1. trigonal Mg$_{2}$STe (space group P3m1): r2SCAN density 3.103 g/cm³, mean distance to the nearest neighbour 2.560 Å, lattice constant a 4.291 Å, lattice constant c 13.98 Å, mean distance from the Mg site to its 4 nearest neighbours 2.633 Å
2. triclinic Au$_{2}$InAsS$_{4}$ (space group P1): PBEsol density 6.206 g/cm³, mean distance to the nearest neighbour 2.321 Å, lattice constant b 6.144 Å, lattice constant c 6.578 Å, mean distance from the S site to its first shell of neighbours 2.477 Å
3. Zr4CoNi (space group I422): r2SCAN density 7.325 g/cm³, mean distance to the nearest neighbour 2.714 Å, mean distance from Co to its 10 nearest neighbours 2.720 Å, mean distance from Ni to its 10 nearest neighbours 2.720 Å
4. monoclinic InRb$_{2}$CsBr$_{3}$Cl (space group Pm): r2SCAN density 3.516 g/cm³, mean distance to the nearest neighbour 3.319 Å, lattice constant a 8.381 Å, lattice constant b 4.894 Å, lattice constant c 8.440 Å, β of the conventional cell 108.8 °
5. Zn2AlGaP2O2 (space group Pc): r2SCAN density 4.282 g/cm³, mean distance to the nearest neighbour 2.028 Å, lattice constant a 5.855 Å, lattice constant b 6.992 Å, lattice constant c 6.089 Å, β of the conventional cell 90.02 °
6. ZnTl2SnAs4 (space group I-42m): r2SCAN density 6.647 g/cm³, mean distance to the nearest neighbour 2.557 Å, lattice constant a 6.046 Å, lattice constant c 12.20 Å, mean distance from the As site to its 4 nearest neighbours 2.628 Å
7. tetragonal Al$_{4}$CuTa (space group P4/mmm): r2SCAN density 5.480 g/cm³, mean distance to the nearest neighbour 2.524 Å, lattice constant a 3.969 Å, lattice constant c 6.778 Å, mean distance from the Ta site to its 8 nearest neighbours 2.750 Å
8. monoclinic Ta$_{2}$Y$_{5}$O$_{12}$ (space group C2/m): r2SCAN density 6.509 g/cm³, mean distance to the nearest neighbour 2.126 Å, lattice constant a 12.37 Å, lattice constant b 5.853 Å, lattice constant c 7.373 Å, β of the conventional cell 107.4 °
9. cubic Co$_{4}$NiNb (space group F$\bar{4}$3m): PBEsol density 9.355 g/cm³, mean distance to the nearest neighbour 2.421 Å, lattice constant a 6.503 Å, mean distance from the Ni site to its 16 nearest neighbours 2.725 Å
10. rhombohedral NbTe$_{2}$ (space group R3m): r²SCAN+D3(BJ) density 7.169 g/cm³, mean distance to the nearest neighbour 2.795 Å, lattice constant a 3.683 Å, lattice constant c 20.59 Å, mean distance from the Te site to its 3 nearest neighbours 2.797 Å; vs expt.: NbTe2 (C2/m): density 7.62 g/cm³
11. cubic Ge$_{3}$Pb$_{5}$ (space group P$\bar{4}$3m): r2SCAN density 7.588 g/cm³, mean distance to the nearest neighbour 2.796 Å, lattice constant a 6.498 Å, mean distance from the Pb site to its 4 nearest neighbours 2.839 Å
12. cubic Mo$_{2}$TiNb (space group F$\bar{4}$3m): r2SCAN density 8.531 g/cm³, mean distance to the nearest neighbour 2.760 Å, lattice constant a 6.374 Å, mean distance from the Ti site to its 8 nearest neighbours 2.760 Å